Calculated properties

HSE06 hybrid DFT run on GaV2O4 (I41/amd) finished: calculated electronic band gap = 0.00 eV
HSE06 hybrid DFT run on Mn6O16Zn3 (#4) finished: calculated electronic band gap = 1.46 eV
r2SCAN+rVV10 run on FrSc5Te8 (#12) finished: calculated electronic band gap = 0.60 eV
r2SCAN+rVV10 run on As2Sb3 (#166) finished: calculated electronic band gap = 0.00 eV
r2SCAN meta-GGA run on O2Rb2Zn (#72) finished: calculated electronic band gap = 2.61 eV
HSE06 hybrid DFT run on Li4CrVO6 (C2) finished: calculated electronic band gap = 2.44 eV
HSE06 hybrid DFT run on AgVAsO6 (C2/c) finished: calculated electronic band gap = 1.82 eV
GW (G0W0@r2SCAN) run on alpha-bismuth tetratitanate finished: calculated electronic band gap = 3.83 eV [lab value: optical gap = 3.24 eV (monoclinic, powder, UV-Vis diffuse reflectance)]
HSE06 hybrid DFT run on Cl5Hg2Na (#1) finished: calculated electronic band gap = 3.44 eV
GW (G0W0@r2SCAN) run on Br7Nb3S (#156) finished: calculated electronic band gap = 1.64 eV
HSE06 hybrid DFT run on FeFr2Se2 (#72) finished: calculated electronic band gap = 2.33 eV
r2SCAN+rVV10 run on Li2TeBr6 (P-31m) finished: calculated electronic band gap = 2.48 eV